Calculated properties

Calculations on Pd₄GeSi (space group No. 187) with r²SCAN+rVV10 yield a volume of 14.3 Å³ per atom.

Calculations on Ga₄P₃As (space group No. 8) with GFN1-xTB (tight binding) yield a volume of 22.8 Å³ per atom.

With DFT-PBE, we obtain for WTiO₅ (space group No. 107) a volume of 17.8 Å³ per atom.

With GFN1-xTB (tight binding), we obtain for W₃NbS₈ (space group No. 187) (uniaxial strain ∥ [0001]: +1%) a volume of 17.1 Å³ per atom.